Within r2SCAN+rVV10, a neutral nitrogen vacancy defect (VN) in monoclinic NiN<sub>2</sub>S<sub>2</sub> (C2/m) (supercell size: 35 atoms) is found to have an average outward movement of the atoms coordinating the defect site of 0.468 Å and a greatest distance moved by any host atom of 2.088 Å.

A neutral germanium vacancy defect (VGe) (site 2 of 3) in hexagonal tin germanide SnGe (P-6m2) (supercell size: 36 atoms) was studied in DFT-r2SCAN (remark: doubtful: the cell may not be fully relaxed), where its average outward movement of the atoms coordinating the defect site equals -0.508 Å and its greatest distance moved by any host atom equals 1.169 Å.

A neutral uranium-on-tungsten antisite defect (UW) in tetragonal intermetallic U<sub>2</sub>W (I4/mmm) (supercell size: 27 atoms) was studied in DFT-r2SCAN, where its average outward movement of the atoms coordinating the defect site equals -0.044 Å and its greatest distance moved by any host atom equals 0.089 Å.

A neutral Sb vacancy in InB4PSb4 (I-4) (30-atom cell) was studied in DFT-r2SCAN, where its average outward movement of the atoms coordinating the defect site equals 0.008 Å and its greatest distance moved by any host atom equals 2.448 Å.

A neutral titanium vacancy defect (VTi) in cubic sodium titanium oxide NaTi<sub>2</sub>O<sub>4</sub> (Fd-3m) (supercell size: 28 atoms) was studied in DFT-r2SCAN, where its average outward movement of the atoms coordinating the defect site equals 0.260 Å and its greatest distance moved by any host atom equals 0.411 Å.

A neutral Ni vacancy in NiPtF6 (R-3) (32-atom cell) was studied in DFT-PBEsol, where its average outward movement of the atoms coordinating the defect site equals 0.074 Å and its greatest distance moved by any host atom equals 0.077 Å.

Within DFT-r2SCAN, a neutral germanium-on-tin antisite defect (GeSn) in tetragonal barium tin germanide BaSn<sub>2</sub>Ge<sub>2</sub> (I4/mmm) (supercell size: 25 atoms) is found to have an average outward movement of the atoms coordinating the defect site of -0.156 Å and a greatest distance moved by any host atom of 0.159 Å.

A neutral gold vacancy defect (VAu) (site 4 of 4) in monoclinic intermetallic Au<sub>8</sub>Cu<sub>3</sub> (C2/m) (supercell size: 33 atoms) was studied in DFT-r2SCAN, where its average outward movement of the atoms coordinating the defect site equals -0.085 Å and its greatest distance moved by any host atom equals 0.183 Å.

A neutral Mg vacancy (next to 2 Cu and 10 Mg) in Mg14NbCu (P-6m2) (48-atom cell) was studied in DFT-r2SCAN, where its average outward movement of the atoms coordinating the defect site equals -0.045 Å and its greatest distance moved by any host atom equals 0.358 Å.

A neutral silver vacancy defect (VAg) (next to 7 Ag and 6 Cu) in monoclinic intermetallic Ag<sub>5</sub>Cu<sub>6</sub>Al (Cm) (supercell size: 36 atoms) was studied in DFT-r2SCAN, where its average outward movement of the atoms coordinating the defect site equals -0.027 Å and its greatest distance moved by any host atom equals 0.102 Å.

Within DFT-r2SCAN, a neutral carbon vacancy defect (VC) in cubic Nb<sub>3</sub>TiCN<sub>3</sub> (Pm-3m) (supercell size: 32 atoms) is found to have an average outward movement of the atoms coordinating the defect site of -0.078 Å and a greatest distance moved by any host atom of 0.078 Å.

A neutral copper vacancy defect (VCu) in cubic intermetallic AgCuAl<sub>6</sub> (Fm-3m) (supercell size: 32 atoms) was studied in DFT-r2SCAN, where its average outward movement of the atoms coordinating the defect site equals 0.008 Å and its greatest distance moved by any host atom equals 0.010 Å.